Calculated properties

RPBE on r2SCAN geometries gives the recoil ejection of Zn from the surface of clean wurtzite ZnO(10-10) surface (PKA: Zn with 3 Zn–O bonds to the surface, depth from topmost atom: 0.34 Å, direction: outward normal, cell: 1.34 nm², temperature: 0 K) (remark: not checked against measurements) an unrelaxed removal energy of neutral Zn (all atoms fixed) of 4.79 eV.

r2SCAN with HSE06 band edges gives iron incorporated on the germanium sublattice (Fe_Ge) in rutile GeO2 [#136] (remark: a further charge may be stable; this method missed its lab check) a most positive thermodynamically stable charge state of 1 e and a lowest stable charge state of -1 e.